{"formula": "SrCaAsI", "sg": "Pmm2", "xc": "r2SCAN", "lowest zone-center optical phonon frequency (negative if imaginary) [cm⁻¹]": 37.07}